DFT results

When the reaction Al-O + HF → Al-F + H-O of one molecule with one Al-O bond in amorphous MgAl2O4 (at one 1.84 Å bond picked for a low transition state, with the attacked Al bonded to 5 O, and the leaving O to 2 Al and 1 Mg at angles of 94° and 141° to the bond) is calculated with r²SCAN+rVV10 (remark: a learned potential made the glass; other bonds change too; the attacked bond doesn't fully break), the zero-point energy correction to the reaction energy (relative to the free gas and the empty glass) is 0.11 eV. When the reaction H2O(g) → OH* + H* (dissociative adsorption; OH goes to the In atom and H to the N atom) at two bonded surface atoms (bare In and bare N) on clean InN (11-20) facet (1.40 nm² cell) is calculated with transition-state theory on ωB97M-V//r²SCAN+rVV10 (remark: r2SCAN+rVV10 missed its lab check on barriers; a higher saddle may lie on the way), the log10(rate/s⁻¹) per free site from the gas at 1 Torr, 700 °C is 4.8, the log10 k (s⁻¹) for barrier crossing from the adsorbed state, 400 °C is 6.6, the log10 k (s⁻¹) for barrier crossing from the adsorbed state, 550 °C is 7.9 and the log10 k (s⁻¹) for barrier crossing from the adsorbed state, 700 °C is 8.7. We ran r²SCAN+rVV10 on the band of the Hf-O stretch of OH bonded to Hf (one mode per cell) at the reacting site after the step (O)2HfCl2* + H2O → (O)2HfCl(OH)* + HCl (earlier: HfCl4 binds at O-H and loses Cl as HCl, then the grafted group loses Cl as HCl to another O-H) on OH-covered monoclinic HfO2(-111) (2.3 terminal OH nm⁻², 2.3 bridging OH nm⁻²) (1.3 nm² cell) (remark: the product may have lower forms) and found that its mean internuclear distance r of the bonds taking part in the stretch is 2.031 Å and its interatomic force constant along the bond axis, from the Cartesian Hessian is 13.0 eV/Å². When an ordered monolayer of the sulfonic acid C6H6O3S (R-SO3H → RSO3* + ½ H2, R = phenyl) on pristine (110) face of NiAl (3.46 molecules per nm², 2 per cell) is calculated with BEEF-vdW on rev-vdW-DF2 geometries (remark: not checked against measurements), the reaction energy per molecule relative to the uncoated surface and gas-phase molecules (negative = favorable) is -1.75 eV and the work function of the unfunctionalized surface is 4.91 eV. When V(Y) in bixbyite O3Y2 (on the Y site with 6 O neighbours at a mean 2.28 Å, net spin 2 μB at charge +1 and 1 μB at charge 0) is calculated with DD-r²SCAN (remark: the carrier changes its orbital on the way; the host also self-traps holes; such barriers missed their lab check, and real ones can be far lower), the Marcus activation energy for hole capture by the defect in charge state 0 is 0.03 eV. We ran LAK on r²SCAN geometries on an O atom (bonded to 2 In and 1 Ga at 1.89 to 2.13 Å) in amorphous InGaZnO_x (In/Ga/Zn molar ratio 2/1/3) (defect-free, quenched sample 4) (remark: such values missed their lab check; a learned potential made the glass) and found that its electric quadrupole coupling constant C_Q of the O-17 nucleus is -1.22 MHz. We ran r²SCAN+rVV10 on wurtzite ZnO with 8.33% Cd on the cation sublattice ((0001) film at 0% biaxial strain, one quasi-random Zn44Cd4O48 cell) and found that its density (ρ) is 5.894 g/cm3, its effective polar phonon frequency normal to the c axis is 398 cm⁻¹ and its effective IR-active phonon frequency for E ∥ c is 375 cm⁻¹. When a gain peak (mostly the N-H stretch of hydrogen-bonded NH2 bonded to Mo) in the infrared difference spectrum (after less before, reacting groups only, field normal to the surface, 20 cm-1 line width) of the step O-MoOCl3* + NH3 → O-MoOCl2(NH2)* + HCl (earlier: MoOCl4 binds at O-H and loses Cl as HCl) on Q³ α-cristobalite SiO2(101) surface (4.9 SiOH nm⁻²) (1.6 nm² cell) is calculated with r²SCAN+rVV10 (remark: not checked against measurements; the product may have lower forms), the infrared intensity per cell of a single line as high as the gain peak is 75 km/mol. When Sc(Al)-Si(Al) in wurtzite AlN (space group P6_3mc, no. 186) (charge +1, atom: Sc with 4 N at 2.03 to 2.09 Å, part of the defect) is calculated with DFT (r2SCAN), the Sc Bader charge q (ground state) is 1.86 e. When Mo(Ga) in beta-Ga2O3 (charge 0, spin 3/2, on the Ga site with 6 O at a mean 2.00 Å, about Cs symmetry, nucleus: Mo with 6 O at 2.06 to 2.13 Å, part of the defect and with the most spin) is calculated with DD-PBE0 on HSE06 geometries (remark: transition-metal guests' couplings missed their lab check; the orbital term is left out, and may be large), the ⁹⁵Mo Fermi contact coupling is 93.2 MHz and the anisotropic ⁹⁵Mo hyperfine constant b (A∥ = a + 2b) is 1.13 MHz. We ran ωB97X-D3(BJ) on the transition state of the gas-phase ligand exchange Ti(N(CH3)2)2Cl2 + SiH3N(CH3)2 → Ti(N(CH3)2)3Cl + SiH3Cl (singlet path) and found that its r(Ti–Cl) for the bond being broken is 2.59 Å, its MBO of the breaking Ti–Cl bond is 0.47, its r(Si–N) for the bond being broken is 1.95 Å, its MBO of the breaking Si–N bond is 0.67, its r_Ti–N (forming bond) is 2.11 Å and its MBO of the forming Ti–N bond is 0.54. We ran DFT (r2SCAN) on Re on Zr's site in Pb2ZrTiO6 (space group R3m) and found that its r_min(Re–O), charge state q = +3 is 1.81 Å, its magnitude of the Re displacement from its lattice site for defect charge +3 is 0.13 Å, its r_min(Re–O), charge state q = +2 is 1.78 Å, its magnitude of the Re displacement from its lattice site for defect charge +2 is 0.12 Å, its r_min(Re–O), charge state q = +1 is 1.87 Å and its magnitude of the Re displacement from its lattice site for defect charge +1 is 0.11 Å.